Computed values

According to PBEsol on rescaled r²SCAN geometries, the As-C pair (As on Si's site and C off-centre on a vacant Ni site) in NiSi [Pnma] (MnP type structure, 96-site supercell, 4.22 Å apart, on lattice sites 3.48 Å apart, sharing no host neighbours, C beside 4 Si and 1 Ni) (remark: not checked against measurements; may include binding to the vacancy beside C; the interaction reaches far, so further shells and periodic images may matter) has a binding energy (positive if they attract) of -0.064 eV.
At the DFT-r2SCAN level, the H_i–S_Ru defect pair in Ru (elemental ruthenium) [#194] (96-site supercell, 3.71 Å apart, sharing no host neighbours, H beside 6 Ru) (remark: not checked against measurements) shows a binding energy (positive if they attract) of 0.047 eV.
At the PBEsol on rescaled r²SCAN geometries level, a pair of substitutional copper (replacing ruthenium) and interstitial carbon atoms in RuAl (ruthenium monoaluminide) [#221] (CsCl type structure, 108-site supercell) (remark: not checked against measurements) shows a binding energy (of the most stable configuration found, positive if they attract) of -0.070 eV.
According to DFT-r2SCAN, the substitutional Mn-Mn pair on Mo sites in Mo (molybdenum) [#229] (108-site supercell, 2.78 Å apart, on lattice sites 2.73 Å apart, sharing no host neighbours, parallel moments) (remark: this method missed its lab check on indium's pairs in Cu and Ag; the functionals find different magnetic states; this functional magnetizes the host in some of these cells, perhaps spuriously) has a binding energy (positive if they attract) of 0.053 eV.